gamma′-AlCu3 | RPBE (remark: +0.52 eV on another face) | energy of adsorption of O minus that of CO using the Hammer–Hansen–Nørskov revised PBE (RPBE) functional: 0.82 eV
LaBiS (P4/nmm) | RPBE (remark: −0.08 eV on another face) | energy of adsorption of O minus that of CO using the Hammer–Hansen–Nørskov revised PBE (RPBE) functional: 0.41 eV